Simulation summary

Q: What does PET-OMat-S (machine-learned potential) give for BiSbTe (space group P4/nmm) (remark: without LO-TO splitting)?
A: The highest zone-center phonon is 96 cm⁻¹.